Simulation summary

Nb_5/α-cristobalite SiO2(101) with 4.9 single Si–OH groups per nm², lowest-energy structure found, unreacted with the surface / r2SCAN+rVV10 (remark: this method missed its lab check; may include a change of the surface itself; rests on an intact structure that is metastable against reacting with the surface; the program warned about an electronic state) / dissociation energy for loss of one atom as an isolated adatom: 4.38 eV